one Bi atom on a free-standing h-BN monolayer with a four-atom vacancy (one B atom plus its three nearest neighbors removed) by HSE06+rVV10 on r2SCAN+rVV10 geometries (remark: the same calculation in r2SCAN+rVV10 missed its lab check) => adsorption energy at the most stable site, relative to the isolated atom (positive = bound) 1.32 eV, ETS − E_free atom for penetration through the sheet 1.86 eV, energy of the most strongly bound site measured from the adatom state on the pristine sheet -1.14 eV, transition-state energy for passing through the sheet, relative to an adatom on the pristine sheet 2.04 eV
single Ag atom on unsupported graphene with a six-carbon hole (one ring) functionalized with H, one per rim atom on all 6 rim atoms by RPBE on r2SCAN+rVV10 geometries (remark: the same calculation in r2SCAN+rVV10 missed its lab check) => adsorption energy at the most stable site, relative to the isolated atom (positive = bound) -0.15 eV, ETS − E_free atom for penetration through the sheet 1.57 eV, energy of the most strongly bound site measured from the adatom state on the pristine sheet -0.09 eV, transition-state energy for passing through the sheet, relative to an adatom on the pristine sheet 1.33 eV
one Fe atom on free-standing monolayer 1T-PtSe2 with two Se vacancies, one in each face and as close as they can be by RPBE on r2SCAN+rVV10 geometries (remark: the same calculation in r2SCAN+rVV10 missed its lab check) => adsorption energy at the most stable site, relative to the isolated atom (positive = bound) 3.74 eV, ETS − E_free atom for penetration through the sheet -3.19 eV, energy of the most strongly bound site measured from the adatom state on the pristine sheet -2.10 eV, transition-state energy for passing through the sheet, relative to an adatom on the pristine sheet -1.56 eV
Cu [No. 225], substitutional Si-F pair (both on Cu sites), separated by 4.34 Å in a supercell with 108 lattice sites, nominal site-to-site distance 4.37 Å, 1 host atom adjacent to both by PBEsol on rescaled r2SCAN geometries (remark: the same calculation in r2SCAN missed its lab check on indium's pairs in Cu and Ag) => E_bind (> 0 attractive, < 0 repulsive) -0.005 eV
one Pd atom on free-standing monolayer 1H-MoSe2 with one Mo vacancy by rev-vdW-DF2 on r2SCAN+rVV10 geometries (remark: the same calculation in r2SCAN+rVV10 missed its lab check) => adsorption energy at the most stable site, relative to the isolated atom (positive = bound) 6.00 eV, ETS − E_free atom for penetration through the sheet -5.93 eV, energy of the most strongly bound site measured from the adatom state on the pristine sheet -3.82 eV, transition-state energy for passing through the sheet, relative to an adatom on the pristine sheet -3.76 eV
lone Ga atom on a one-layer-thick, defect-free h-BN membrane without a substrate by r2SCAN+rVV10 (remark: this method missed its lab check) => adsorption energy at the most stable site, relative to the isolated atom (positive = bound) 0.32 eV, ETS − E_free atom for penetration through the sheet 6.79 eV, formation energy at the most stable site, referenced to bulk Ga 2.71 eV, E_f of the penetration transition state (μ_Ga = bulk Ga) 9.82 eV
one Ni atom on free-standing monolayer h-BN with a single B vacancy by rev-vdW-DF2 on r2SCAN+rVV10 geometries (remark: the same calculation in r2SCAN+rVV10 missed its lab check) => adsorption energy at the most stable site, relative to the isolated atom (positive = bound) 8.08 eV, ETS − E_free atom for penetration through the sheet -7.22 eV, energy of the most strongly bound site measured from the adatom state on the pristine sheet -6.97 eV, transition-state energy for passing through the sheet, relative to an adatom on the pristine sheet -6.11 eV
one Sn atom on free-standing monolayer 1T-SnS2 with one S vacancy in the upper face by RPBE on r2SCAN+rVV10 geometries (remark: the same calculation in r2SCAN+rVV10 missed its lab check; a site away from the opening is lower) => adsorption energy at the most stable site, relative to the isolated atom (positive = bound) 2.79 eV, energy of the most strongly bound site measured from the adatom state on the pristine sheet -0.85 eV
one Al atom on free-standing pristine graphene, at 6% biaxial tension by HSE06+rVV10 on r2SCAN+rVV10 geometries (remark: the same calculation in r2SCAN+rVV10 missed its lab check) => adsorption energy at the most stable site, relative to the isolated atom (positive = bound) 1.61 eV, ETS − E_free atom for penetration through the sheet 4.02 eV
individual Na atom on a free-standing 1H-WS2 membrane with a single-atom W vacancy by RPBE on r2SCAN+rVV10 geometries (remark: the same calculation in r2SCAN+rVV10 missed its lab check) => adsorption energy at the most stable site, relative to the isolated atom (positive = bound) 2.40 eV, ETS − E_free atom for penetration through the sheet -1.16 eV, energy of the most strongly bound site measured from the adatom state on the pristine sheet -1.99 eV, transition-state energy for passing through the sheet, relative to an adatom on the pristine sheet -0.75 eV
Al [No. 225], defect pair of ruthenium and off-center fluorine, each replacing one aluminum atom,, cell with 108 lattice sites, actual separation 4.46 Å, nominal site separation 4.88 Å, 1 bridging host atom, F 3-fold coordinated to Al by RPBE on rescaled r2SCAN geometries (remark: the same calculation in r2SCAN missed its lab check on indium's pairs in Cu and Ag; takes r2SCAN's k-mesh correction, which is too large for this functional; may include binding to the vacancy beside F; may not be converged with the k-mesh) => E_bind (> 0 attractive, < 0 repulsive) 0.095 eV
lone Ru atom on a substrate-free pristine 1T-HfSe2 single layer by RPBE on r2SCAN+rVV10 geometries (remark: the same calculation in r2SCAN+rVV10 missed its lab check; may not be converged) => adsorption energy at the most stable site, relative to the isolated atom (positive = bound) 3.87 eV, ETS − E_free atom for penetration through the sheet -2.36 eV
lone Re atom on a substrate-free pristine 1T-SnS2 single layer by rev-vdW-DF2 on r2SCAN+rVV10 geometries (remark: the same calculation in r2SCAN+rVV10 missed its lab check; may not be converged; a second code binds it more weakly) => adsorption energy at the most stable site, relative to the isolated atom (positive = bound) 7.97 eV, ETS − E_free atom for penetration through the sheet -3.97 eV
single Mo atom on S-deficient freestanding monolayer 1T-ZrS2, with a closest pair of S atoms removed from the top and bottom surfaces by HSE06+rVV10 on r2SCAN+rVV10 geometries (remark: the same calculation in r2SCAN+rVV10 missed its lab check; includes a lasting relaxation of the sheet; the empty opening is metastable) => adsorption energy at the most stable site, relative to the isolated atom (positive = bound) 4.01 eV, energy of the most strongly bound site measured from the adatom state on the pristine sheet -0.50 eV
single Fe atom on unsupported graphene with a six-carbon hole (one ring) functionalized with F, one per rim atom on all 6 rim atoms by r2SCAN+rVV10 (remark: this method missed its lab check; a lower state that displaces an atom of the sheet isn't counted) => adsorption energy at the most stable site, relative to the isolated atom (positive = bound) 1.00 eV, formation energy at the most stable site, referenced to bulk Fe 3.89 eV, energy of the most strongly bound site measured from the adatom state on the pristine sheet -0.34 eV
Ga/1H-WSe2 monolayer with one upper-face Se monovacancy (one Ga atom, no substrate) by HSE06+rVV10 on r2SCAN+rVV10 geometries (remark: the same calculation in r2SCAN+rVV10 missed its lab check) => adsorption energy at the most stable site, relative to the isolated atom (positive = bound) 2.55 eV, ETS − E_free atom for penetration through the sheet 1.68 eV, energy of the most strongly bound site measured from the adatom state on the pristine sheet -1.65 eV, transition-state energy for passing through the sheet, relative to an adatom on the pristine sheet 2.59 eV